Calculations on tetragonal ordered In0.8Al0.2Sb (space group I-4m2) with r²SCAN+rVV10 (remark: doubtful: it includes the strain energy of another functional's geometry) yield an E_f of -0.20 eV per atom.
Calculations on cubic Pb4Cr (space group Im-3m) with HSE06 hybrid DFT (remark: not the ground state) yield an E_f of 0.24 eV per atom.
With DFT-LDA, we obtain for CsK2Bi (space group Fm-3m) an E_f of -0.47 eV per atom.
Calculations on orthorhombic GaZn2NO2 (space group Cmc2_1) with r²SCAN+rVV10 (remark: doubtful: it includes the strain energy of another functional's geometry) yield an E_f of -1.36 eV per atom.
With HSE06 hybrid DFT, we obtain for InAg2Sb (space group R-3m) (remark: doubtful: it relaxed to a cell whose proportions differ from the given one's by over 8%) an E_f of 0.09 eV per atom.
With DFT (PBEsol), we obtain for tetragonal NiNbGe (space group I4/mmm) an E_f of -0.52 eV per atom.
With MACE-MPA-0 (machine-learned potential), we obtain for monoclinic Mg2Si2PSb3 (space group C2) an E_f of -0.12 eV per atom.
Calculations on hexagonal ZnZr2N (space group P6_3/mmc) with WC (remark: doubtful: it includes the strain energy of another functional's geometry) yield an E_f of -1.14 eV per atom.
Calculations on Nb4C3 (space group I4/mmm) with MACE-MPA-0 (machine-learned potential) yield an E_f of -0.55 eV per atom.
Calculations on Sn2Cd4SeTe5 (space group P3m1) with PET-MAD-S 1.6 (machine-learned potential) yield an E_f of -0.40 eV per atom.
With RPA@r²SCAN, we obtain for Ba2CdO3 (space group P-3m1) an E_f of -2.22 eV per atom.
Calculations on monoclinic Sc2CaSrN2O2 (space group Pm) with DFT (PBEsol) yield an E_f of -2.20 eV per atom.
Calculations on trigonal AlNbZrC (space group P-3m1) with DFT-LDA yield an E_f of -0.63 eV per atom.
Calculations on tetragonal Au4Sc2Mg2B (space group I4/mmm) with DFT-LDA (remark: doubtful: it includes the strain energy of another functional's geometry) yield an E_f of -0.38 eV per atom.
With WC, we obtain for orthorhombic lutetium monosilicide (space group Cmcm) (remark: doubtful: it includes the strain energy of another functional's geometry) an E_f of -0.84 eV per atom.
Calculations on orthorhombic Au3Cu3As2 (space group Fmmm) with r²SCAN+D3(BJ) yield an E_f of 0.54 eV per atom.